Calculated properties

the reaction Ni(CH2CHCH2)(Cp)* → Ni(CH2CHCH2)* + (Cp)* on Al/Ni-terminated NiAl(110) precovered with 3.0 (Cp) per nm², 1.64 nm² cell by rev-vdW-DF2 (remark: the barrier may be too high, as the path starts above the reactants' lowest state; DFT didn't follow the whole path) → TS Ni···C distance (bond cleavage) 2.07 angstrom, imaginary frequency of the transition state (magnitude, rigid slab) 102 cm⁻¹, net Bader charge on the adsorbate in the activated complex -0.09 e, ZPE correction to the forward barrier -0.03 eV
reaction Ni(EtCp)2* → Ni(EtCp)* + (EtCp)* on Ni/Si-terminated NiSi(111) precovered with 1.3 (EtCp) per nm², slab cell with a surface area of 1.54 nm² by rev-vdW-DF2 (remark: DFT didn't follow the whole path) → TS Ni···C distance (bond cleavage) 2.24 angstrom, imaginary frequency of the transition state (magnitude, rigid slab) 59 cm⁻¹, net Bader charge on the adsorbate in the activated complex -1.55 e, ZPE correction to the forward barrier -0.08 eV